| compound | symmetry | case | functional | remark | result |
|---|---|---|---|---|---|
| V2WMoS8 | P-6m2 | W_i^{×} defect, supercell size: 36 atoms, reference: pure elements | optPBE-vdW | doubtful: it includes the strain energy of another functional's geometry | formation energy E_f 1.59 eV |
| Ta2Te3 | - | Cl_Te defect (site 2 of 3) in a sheet, 1 in every 18 substituted | DFT (r2SCAN) | - | cell parameter a 3.503 Å; unit-cell edge length b 20.51 Å; thickness t measured between outermost atomic centres 4.880 Å; mean dopant–neighbour distance over the 3 closest atoms 2.540 Å; relative change in area per atom -0.042 % |
| MoCo2 | P63/mmc | (10-10) surface, 4.0 Å film | DFT (r2SCAN) | - | near-Fermi-level density of states (DOS, window half-width ≈ 0.2 eV) 1.101 states/eV per atom; spin polarisation of the electronic states near the Fermi level -41.41 %; max. atomic spin moment m_s 1.916 μB |
| Zr3Pd5 | P4/mmm | Zr_Pd^{×} defect (site 2 of 3), simulation box of 32 atoms | DFT-PBEsol | - | near-Fermi-level density of states (DOS, window half-width ≈ 0.4 eV) 0.709 states/eV per atom |
| Rh2CoSe6(110) | C2/m | 14.3 Å slab | MACE-MPA-0 (machine-learned potential) | - | surface formation energy 0.84 J m⁻² |
| Ca2MgZn4Al3 | P-4m2 | Ca_Al^{×} defect (5-fold site), simulation box of 30 atoms | DFT-PBEsol | - | near-Fermi-level density of states (DOS, window half-width ≈ 0.4 eV) 0.447 states/eV per atom |
| La2ZnIn | P4/mmm | (110) surface, 13.3 Å film | r2SCAN+SOC | - | near-Fermi-level density of states (DOS, window half-width ≈ 0.2 eV) 0.989 states/eV per atom |
| Sr2AuCu(100) | P2_1/m | 11.5 Å slab | DFT-PBEsol | - | calculated electronic band gap 0.00 eV |
| Pt5S5Se4Te | P3m1 | neutral O interstitial, 45-atom cell, from the pure elements | HSE06+D3(BJ) | doubtful: it includes the strain energy of another functional's geometry | formation energy E_f -1.00 eV |
| NaAgGaBO4 | I-4 | - | MACE-MPA-0 (machine-learned potential) | - | B_0 109 GPa |
| CaZnAsH | R-3m | (11-20) surface, 10.2 Å film | hybrid DFT (HSE06) | - | ionization potential (IP) 4.52 eV |
| As9Se4S2 | P-1 | - | rev-vdW-DF2 | doubtful: the cells may differ in a second way, such as a distortion that only some of them made, so their differences needn't come from the stated change | average distance from S to its 3 nearest neighbors 2.538 Å |
| SrCaTi2O6(100) | I-42m | 5.4 Å slab | DFT-PBEsol | - | calculated electronic band gap 3.27 eV |
| tungsten monoboride | - | slab cut parallel to the (100) plane, thickness ≈ 10 Å | SG4 | - | calculated electronic band gap 0.00 eV |
| PdNi5Se8 | I-4m2 | Pd_Ni^{×} defect (6-fold site), supercell size: 28 atoms, reference: pure elements | optB86b-vdW | doubtful: it includes the strain energy of another functional's geometry | formation energy E_f 0.24 eV |
| ordered In0.25Al0.75P | R3m | Ti_In defect, 1 in every 4 substituted | PET-OMat-S (machine-learned potential) | - | ΔE_sub -0.46 eV |